First-principles data

amorphous oxide of In and Ga in the atomic ratio 1:5, O atom (bonded to 1 In and 2 Ga; 2.89 Å from the defect) at an O vacancy holding one H (charge -1; as H on metal; the missing O was bonded to 3 Ga; nearest metals Ga at 1.8 Å, Ga at 1.8 Å, Ga at 2.0 Å, Ga at 3.3 Å and Ga at 3.6 Å)
functional: DFT (r2SCAN)
remark: such values missed their lab check; a learned potential made the glass; metals trap two of the electrons, and in HSE06 such forms are almost never as stable as charge +1
¹⁷O QCC (C_Q): 4.54 MHz
asymmetry parameter η of the electric field gradient tensor: 0.37

amorphous In-Ga-Zn oxide (In:Ga:Zn = 3:2:1), O atom (bonded to 2 In and 1 Ga; 2.89 Å from the defect) at an O vacancy holding one H (charge -1; as H on metal; the missing O was bonded to 2 In and 2 Ga; nearest metals Ga at 1.6 Å, In at 2.1 Å, Ga at 2.2 Å, In at 2.8 Å and Zn at 3.4 Å)
functional: HSE06 on r2SCAN geometries
remark: such values missed their lab check; a learned potential made the glass; it may ionize in a larger cell; metals trap two of the electrons, and in HSE06 such forms are almost never as stable as charge +1
¹⁷O QCC (C_Q): 4.80 MHz

amorphous In-Ga oxide (In:Ga = 1:2), O atom (bonded to 3 Ga; 2.59 Å from the defect) at interstitial H (charge -1; as H on metal; nearest metals Ga at 1.8 Å, In at 2.0 Å, In at 2.7 Å, Ga at 3.2 Å and In at 3.4 Å)
functional: HSE06 on r2SCAN geometries
remark: such values missed their lab check; a learned potential made the glass; usually not the lowest form at this charge
¹⁷O QCC (C_Q): 4.62 MHz

amorphous oxide of In and Zn in the atomic ratio 1:2, O atom (bonded to 3 In and 1 Zn; 3.16 Å from the defect) at an O vacancy (charge +2; the missing O was bonded to 2 In and 2 Zn; nearest metals Zn at 2.1 Å, Zn at 2.3 Å, In at 2.4 Å, In at 2.4 Å and Zn at 2.8 Å)
functional: HSE06 on r2SCAN geometries
remark: such values missed their lab check; a learned potential made the glass; includes a lasting rearrangement of the glass
¹⁷O QCC (C_Q): -3.33 MHz

amorphous oxide of In and Ga in the atomic ratio 2:1, O atom (bonded to 3 In and 1 Ga; 3.69 Å from the defect) at interstitial H (charge -1; as H on metal; nearest metals In at 1.7 Å, Ga at 2.6 Å, In at 2.8 Å, In at 3.0 Å and In at 3.4 Å)
functional: LAK on r2SCAN geometries
remark: such values missed their lab check; a learned potential made the glass; usually not the lowest form at this charge; includes a lasting rearrangement of the glass
¹⁷O QCC (C_Q): -2.66 MHz

Ga2O3 in the amorphous state, O atom (bonded to 3 Ga; 3.18 Å from the defect) at an O vacancy (charge +2; the missing O was bonded to 3 Ga; nearest metals Ga at 1.6 Å, Ga at 2.1 Å, Ga at 2.2 Å, Ga at 3.1 Å and Ga at 3.3 Å)
functional: HSE06 on r2SCAN geometries
remark: such values missed their lab check; a learned potential made the glass; includes a lasting rearrangement of the glass
¹⁷O QCC (C_Q): 3.90 MHz

In-Ga-Zn oxide (amorphous, 1:3:6 metal atomic ratio), O atom (bonded to 1 Ga and 2 Zn; 2.95 Å from the defect) at an O vacancy (charge +2; the missing O was bonded to 1 Ga and 2 Zn; nearest metals Zn at 1.8 Å, Ga at 2.4 Å, Zn at 2.5 Å, Zn at 2.7 Å and Ga at 2.8 Å)
functional: LAK on r2SCAN geometries
remark: such values missed their lab check; a learned potential made the glass; includes a lasting rearrangement of the glass
¹⁷O QCC (C_Q): -5.22 MHz

amorphous oxide of Ga and Zn in the atomic ratio 1:1, O atom (bonded to 2 Ga and 1 Zn at 1.85 to 2.03 Å), quenched sample no. 4, free of defects
functional: DFT (r2SCAN)
remark: such values missed their lab check; a learned potential made the glass
¹⁷O QCC (C_Q): 3.30 MHz
asymmetry parameter η of the electric field gradient tensor: 0.40

amorphous Ga-Zn oxide (Ga:Zn = 2:1), O atom (bonded to 1 Ga and 2 Zn; 2.82 Å from the defect) (the lower in coupling of 2 such) at an O vacancy holding two H (charge 0; as two H on metals; the missing O was bonded to 2 Ga and 1 Zn; nearest metals Ga at 2.0 Å, Zn at 2.0 Å, Ga at 2.3 Å, Ga at 3.2 Å and Ga at 3.2 Å)
functional: DFT (r2SCAN)
remark: such values missed their lab check; a learned potential made the glass
¹⁷O QCC (C_Q): 5.30 MHz
asymmetry parameter η of the electric field gradient tensor: 0.22

amorphous oxide of Ga and Zn in the atomic ratio 5:1, O atom (bonded to 2 Ga at 1.79 to 1.83 Å), quenched sample no. 5, free of defects
functional: HSE06 on r2SCAN geometries
remark: such values missed their lab check; a learned potential made the glass
¹⁷O QCC (C_Q): -5.09 MHz

amorphous oxide of In and Zn in the atomic ratio 2:1, O atom (bonded to 3 In and 1 Zn at 1.99 to 2.22 Å), quenched sample no. 3, free of defects
functional: HSE06 on r2SCAN geometries
remark: such values missed their lab check; a learned potential made the glass
¹⁷O QCC (C_Q): 2.20 MHz

InGaZnO4 in the amorphous state, O atom (bonded to 1 In and 2 Zn; to 1 In and 3 Zn without the defect; 2.93 Å from the defect) at an O vacancy with one H 2.2 Å away (charge -1; as H on metal; the missing O was bonded to 1 Ga and 2 Zn; the metals nearest to the vacant site are Zn at 1.6 Å, Ga at 1.7 Å, Zn at 1.7 Å, Zn at 2.7 Å and Zn at 3.3 Å)
functional: DFT (r2SCAN)
remark: such values missed their lab check; a learned potential made the glass; it may ionize in a larger cell; metals trap two of the electrons, and in HSE06 such forms are almost never as stable as charge +1
¹⁷O QCC (C_Q): 5.30 MHz
asymmetry parameter η of the electric field gradient tensor: 0.64

In-Ga-Zn oxide (amorphous, 2:3:1 metal atomic ratio), O atom (neighbours Ga at 1.82 Å (which has 4 O), Ga at 1.86 Å (4 O), Ga at 2.03 Å (4 O); 2.49 Å from the defect) at an O vacancy holding two H (charge 0; as two H on metals; the missing O was bonded to 1 In, 2 Ga and 1 Zn; nearest metals Ga at 2.0 Å, Ga at 2.2 Å, In at 2.3 Å, Zn at 2.8 Å and Ga at 3.4 Å)
functional: HSE06 on r2SCAN geometries
remark: such values missed their lab check; a learned potential made the glass; the sign means little, as η is near 1
¹⁷O QCC (C_Q): 5.93 MHz
asymmetry parameter η of the electric field gradient tensor: 0.91

In-Ga-Zn oxide (amorphous, 1:4:1 metal atomic ratio), O atom (bonded to 3 Ga at 1.85 to 1.88 Å), quenched sample no. 4, free of defects
functional: DFT (r2SCAN)
remark: such values missed their lab check; a learned potential made the glass
¹⁷O QCC (C_Q): 5.80 MHz
asymmetry parameter η of the electric field gradient tensor: 0.10

amorphous In-Ga oxide (In:Ga = 1:1), O atom (bonded to 1 In and 2 Ga at 1.86 to 2.10 Å), defect-free, quenched sample 7
functional: DFT (r2SCAN)
remark: such values missed their lab check; a learned potential made the glass
¹⁷O QCC (C_Q): 4.94 MHz
asymmetry parameter η of the electric field gradient tensor: 0.05